crystal; space group; system; theory; remark; result
Tm2SnTe; I41/amd; (001) surface; r2SCAN; on (001), next to Sn and Tm; final-state energy for H2 dissociation onto adjacent sites (r2SCAN) 0.56 eV
Tb2MgNi2Cd2 (010); #65; -; r2SCAN; on the Cd side of (010), next to Cd and Tb; "final-state energy for H2 dissociation onto adjacent sites (r2SCAN) -0.64 eV; r2SCAN TS energy for H2 dissociation relative to the gas-phase molecule and clean surface 0.42 eV"
TaFeB (11-21); #189; -; r2SCAN; on the FeB side of (11−21), next to Fe and Ta; final-state energy for H2 dissociation onto adjacent sites (r2SCAN) -2.06 eV
LaRh3 (0001); #166; -; r2SCAN; on (0001), next to Rh; final-state energy for H2 dissociation onto adjacent sites (r2SCAN) -1.56 eV
WBe12 (110); #139; -; r2SCAN; on (110), next to Be; final-state energy for H2 dissociation onto adjacent sites (r2SCAN) -1.78 eV
Pd2AuH2 (103); #139; -; r2SCAN; on (103), nearest to Au and Pd; final-state energy for H2 dissociation onto adjacent sites (r2SCAN) 0.25 eV
Au2ZnGa2; P63/mmc; (10-10) surface; r2SCAN; on (10−10), next to Au, Ga and Zn; final-state energy for H2 dissociation onto adjacent sites (r2SCAN) 0.44 eV
Ba2Ti3O8 (31-1); #12; -; r2SCAN; on (31−1), nearest to Ba and O; final-state energy for H2 dissociation onto adjacent sites (r2SCAN) 0.78 eV
Mg3Ag4In (01-18); #166; -; r2SCAN; on (01−18), next to Ag; final-state energy for H2 dissociation onto adjacent sites (r2SCAN) 0.01 eV
AgCuHgSnTe4 (100); #82; -; r2SCAN; on (100), next to Te; final-state energy for H2 dissociation onto adjacent sites (r2SCAN) -0.01 eV
Zr4Os2C (211); #227; -; r2SCAN; on the first side of (211), next to Os and Zr; final-state energy for H2 dissociation onto adjacent sites (r2SCAN) -2.21 eV
TiCrC2 (11-20); #166; -; r2SCAN; on (11−20), next to C, Cr and Ti; final-state energy for H2 dissociation onto adjacent sites (r2SCAN) -1.50 eV
AgAlP2S6 (001); #5; -; r2SCAN; on (001), next to Ag, Al and S; final-state energy for H2 dissociation onto adjacent sites (r2SCAN) 1.45 eV
chalcopyrite-type zinc tin antimonide (110); -; -; r2SCAN; on (110), next to Sb and Sn; final-state energy for H2 dissociation onto adjacent sites (r2SCAN) -0.33 eV
anti-ThCr2Si2-type Gd2BiO2 (001); -; -; r2SCAN; on (001), next to Bi and Gd; final-state energy for H2 dissociation onto adjacent sites (r2SCAN) -0.04 eV
Y3InN2; P63/mmc; (0001) surface; r2SCAN; on the Y side of (0001), next to Y; final-state energy for H2 dissociation onto adjacent sites (r2SCAN) -2.43 eV
Pr2ZnBi4; P-4m2; (001) surface; r2SCAN; on the Pr side of (001), next to Pr; final-state energy for H2 dissociation onto adjacent sites (r2SCAN) 0.63 eV
Zr6AlO; R-3; (3-2-12) surface; r2SCAN; on (3−2−12), next to Al and Zr; final-state energy for H2 dissociation onto adjacent sites (r2SCAN) -1.39 eV
BiTh2N2 (001); #139; -; r2SCAN; on the Th side of (001), next to Th; "final-state energy for H2 dissociation onto adjacent sites (r2SCAN) -1.31 eV; r2SCAN TS energy for H2 dissociation relative to the gas-phase molecule and clean surface -0.04 eV"
Ti8C3N2 (221); #12; -; r2SCAN; on (221), next to Ti; final-state energy for H2 dissociation onto adjacent sites (r2SCAN) -2.04 eV
Sc4CoRu3 (100); #139; -; r2SCAN; on (100), next to Ru and Sc; final-state energy for H2 dissociation onto adjacent sites (r2SCAN) -2.31 eV
Zr3Al; Pm-3m; (100) surface; r2SCAN; on the Zr side of (100), next to Zr; final-state energy for H2 dissociation onto adjacent sites (r2SCAN) -2.04 eV
Ti6PtAu (100); #200; -; r2SCAN; on the Ti2Au side of (100), next to Au and Ti; final-state energy for H2 dissociation onto adjacent sites (r2SCAN) -1.80 eV
Mg4PtCu (110); #97; -; r2SCAN; on the first side of (110), next to Cu and Pt; final-state energy for H2 dissociation onto adjacent sites (r2SCAN) -0.55 eV
MgZrZn2 (100); #123; -; r2SCAN; on the ZrZn side of (100), next to Zn and Zr; final-state energy for H2 dissociation onto adjacent sites (r2SCAN) -1.57 eV
ordered ErTe0.5S0.5 (01-12); #160; -; r2SCAN; on the Er side of (01−12), next to Er; final-state energy for H2 dissociation onto adjacent sites (r2SCAN) -1.83 eV
Nb3WMo (20-1); #12; -; r2SCAN; on (20−1), next to Mo, Nb and W; final-state energy for H2 dissociation onto adjacent sites (r2SCAN) -2.00 eV
Ca3ZnO (101); #74; -; r2SCAN; on the Ca3O2 side of (101), next to Ca and Zn; final-state energy for H2 dissociation onto adjacent sites (r2SCAN) -1.37 eV
Ba4Ru3O10 (010); #64; -; r2SCAN; on (010), next to Ba and O; final-state energy for H2 dissociation onto adjacent sites (r2SCAN) 0.29 eV
BaPb2Bi2; R-3m; (0001) surface; r2SCAN; on (0001), next to Ba, Bi and Pb; final-state energy for H2 dissociation onto adjacent sites (r2SCAN) 1.55 eV
GdNiC2 (111); #38; -; r2SCAN; on the GdNi side of (111), next to Gd and Ni; final-state energy for H2 dissociation onto adjacent sites (r2SCAN) -0.87 eV
YMg2Ga4 (110); #15; -; r2SCAN; on (110), next to Ga, Mg and Y; final-state energy for H2 dissociation onto adjacent sites (r2SCAN) -0.39 eV